DFT results

Sr2AgGeSi2 [Fmmm, no. 69], neutral Ge-on-Si antisite defect, 24-atom supercell
functional: HISS
DOS near E_F (about ±0.4 eV): 0.129 states/eV per atom

BaPd6Ge4 [P-6m2, no. 187], neutral Ge vacancy (10-fold site), 33-atom supercell
functional: r2SCAN+SOC
DOS near E_F (about ±0.4 eV): 0.402 states/eV per atom